HISS gives Zn on Si's site near the interface of amorphous SiO2 on amorphous InGaZnO4 (model 2) (d = 1.9 Å from interface 2 into a-SiO2, local coordination 4 × O) (remark: one site in one model; includes a wider rearrangement of the stack; involves a charge at which the stack's own anions bond to each other; not converged with the cell's size; the same calculation in HSE06 missed its lab check) a transition level above valence band of amorphous InGaZnO4 (0/-2) of 2.20 eV. TASK gives N_O near the a-Al2O3/a-InGaZnO4 interface (2.7 Å into the a-Al2O3 from interface 1) (remark: one site in one model; a metastable level in HSE06; includes a wider rearrangement of the stack; an unsure charge correction; its depth differs with its charge; the same calculation in HSE06 missed its lab check) a transition level above valence band of amorphous InGaZnO4 (+4/+3) of 1.14 eV.